Computed values

trigonal PtHfS3Te [P3m1] | rev-vdW-DF2 | median optical transition energy: 2.629 eV